Calculated properties

PET-OMAD-S (machine-learned potential) gives Ca3LaS4 (Cmmm, orthorhombic) a Voigt–Reuss–Hill shear modulus of 36.64 GPa, a Hill Young's modulus EH of 93.24 GPa, a Poisson's ratio (Hill) of 0.272, a speed of sound (longitudinal, polycrystalline) of 5.769 km/s, a transverse elastic wave velocity in the polycrystal of 3.227 km/s and a Debye temperature ΘD from the average sound velocity of 376.9 K. MACE-MPA-0 (machine-learned potential) gives CuInSnSe4 (Imma) a Voigt–Reuss–Hill shear modulus of 20.55 GPa, a Hill Young's modulus EH of 54.55 GPa, a Poisson's ratio (Hill) of 0.327, a speed of sound (longitudinal, polycrystalline) of 3.694 km/s, a transverse elastic wave velocity in the polycrystal of 1.872 km/s and a Debye temperature ΘD from the average sound velocity of 214.3 K. r2SCAN meta-GGA predicts that wurtzite CdO (P63mc) (started as wurtzite) has a Voigt–Reuss–Hill shear modulus of 15.50 GPa, a Hill Young's modulus EH of 44.24 GPa, a C11 of 141.4 GPa, a C12 of 109.6 GPa and a C13 of 93.61 GPa. MACE-MPA-0 (machine-learned potential) gives TiRuCoCu (Pmmm) (remark: doubtful: it relaxed to a cell whose proportions differ from the given one's by over 8%) a Voigt–Reuss–Hill shear modulus of 65.29 GPa, a Hill Young's modulus EH of 176.7 GPa, a Poisson's ratio (Hill) of 0.353, a speed of sound (longitudinal, polycrystalline) of 5.753 km/s, a transverse elastic wave velocity in the polycrystal of 2.740 km/s and a Debye temperature ΘD from the average sound velocity of 390.7 K.